crystal; system; theory; remark; result
bare Ru(0001); reaction Mn(EtCp)2 → Mn(EtCp)* + EtCp* (Mn(EtCp)2 = bis(ethylcyclopentadienyl)manganese), 1.01 nm² cell; optB88-vdW//r2SCAN+rVV10; "r2SCAN+rVV10 missed its lab check on barriers; crowded by its periodic images; from a constrained structure, not a true saddle; the adsorbed molecule has a nearly broken bond"; activation barrier from the adsorbed state 0.57 eV
clean Cu(111) surface; "HfCl4 adsorbed on a full inhibitor layer of isopropanol (bound by iPrOH → C3H7O* + ½ H2; 3.4 per nm²), less one molecule per cell,, 1.48 nm² cell, gas at 10 Pa"; transition-state theory on optB88-vdW//r2SCAN+rVV10; "not checked against measurements; with estimated vibrations"; base-10 logarithm of the equilibrium fractional coverage of the intact adsorbate at 250 °C, without reactions -5.6